C₇H₆AgNO₂ [Pna2₁]; r2SCAN+rVV10; electrons per atom (filled shells, N 2p): 4.1; band centre from the valence band top (filled shells, N 2p): -6.45 eV; electrons per atom (filled shells, H 1s): 0.6; band centre from the valence band top (filled shells, H 1s): -6.84 eV
Y6ZnIn [I4/mmm]; r2SCAN; electrons per atom (filled shells, In 5p): 2.7; band centre from the Fermi level (filled shells, In 5p): -1.78 eV
Ba1 Cr3 La3 O12 Ti1 [P2/c]; r2SCAN+U; electrons per atom (filled shells, Ba 5p): 5.8; band centre from the valence band top (filled shells, Ba 5p): -11.08 eV; electrons per atom (filled shells, La 5d): 1.1; band centre from the valence band top (filled shells, La 5d): -3.55 eV; electrons per atom (filled shells, La 4f): 0.2; band centre from the valence band top (filled shells, La 4f): -2.57 eV
C₁₂H₁₉BiN₂O₄S [Pc]; r2SCAN+rVV10; electrons per atom (filled shells, N 2p): 3.1; band centre from the valence band top (filled shells, N 2p): -4.09 eV; electrons per atom (filled shells, H 1s): 0.7; band centre from the valence band top (filled shells, H 1s): -4.86 eV; electrons per atom (filled shells, Bi 6s): 1.8; band centre from the valence band top (filled shells, Bi 6s): -8.37 eV
Cr₂CoIr intermetallic [Pmm2]; r2SCAN; electrons per atom (filled shells, Cr 3d): 5.0; band centre from the Fermi level (filled shells, Cr 3d): -2.07 eV; electrons per atom (filled shells, Co 3d): 7.8; band centre from the Fermi level (filled shells, Co 3d): -2.10 eV; electrons per atom (filled shells, Ir 5d): 8.0; band centre from the Fermi level (filled shells, Ir 5d): -3.42 eV
K3TlF4 [Amm2]; r2SCAN; electrons per atom (filled shells, F 2p): 5.7; band centre from the valence band top (filled shells, F 2p): -3.12 eV
Ag₅AuGa₂ intermetallic [Immm]; r2SCAN; electrons per atom (filled shells, Ga 4p): 2.5; band centre from the Fermi level (filled shells, Ga 4p): -3.78 eV
thallium protactinium plutonium telluride Tl₃Pa₂PuTe₆ [C2/m]; r2SCAN+rVV10; electrons per atom (filled shells, Tl 6s): 1.9; band centre from the valence band top (filled shells, Tl 6s): -5.90 eV; electrons per atom (filled shells, Tl 6p): 1.0; electrons per atom (filled shells, Pa 6d): 2.6; electrons per atom (filled shells, Pa 5f): 1.9; band centre from the valence band top (filled shells, Pa 5f): -0.87 eV
La2MgGa [P4/mmm]; r2SCAN; electrons per atom (filled shells, La 5d): 2.4; band centre from the Fermi level (filled shells, La 5d): -1.33 eV; electrons per atom (filled shells, La 4f): 0.1; band centre from the Fermi level (filled shells, La 4f): -0.73 eV; electrons per atom (filled shells, Ga 4s): 1.3; band centre from the Fermi level (filled shells, Ga 4s): -5.72 eV
yttrium silicide Y₂Si₃ [Cmcm]; r2SCAN; electrons per atom (filled shells, Y 4d): 2.3; band centre from the Fermi level (filled shells, Y 4d): -2.50 eV; electrons per atom (filled shells, Si 3p): 2.9; band centre from the Fermi level (filled shells, Si 3p): -4.05 eV
Ba₄Rh₃Cu intermetallic [Pmm2]; r2SCAN; electrons per atom (filled shells, Ba 5p): 6.0; band centre from the Fermi level (filled shells, Ba 5p): -13.87 eV; electrons per atom (filled shells, Rh 4d): 8.7; band centre from the Fermi level (filled shells, Rh 4d): -1.89 eV; electrons per atom (filled shells, Cu 3d): 9.8; band centre from the Fermi level (filled shells, Cu 3d): -2.81 eV
Ba₂PdAuAl₆ intermetallic [R-3m]; r2SCAN; electrons per atom (filled shells, Ba 5p): 6.0; band centre from the Fermi level (filled shells, Ba 5p): -14.10 eV; electrons per atom (filled shells, Pd 4d): 9.4; band centre from the Fermi level (filled shells, Pd 4d): -4.62 eV; electrons per atom (filled shells, Au 5d): 9.6; band centre from the Fermi level (filled shells, Au 5d): -5.49 eV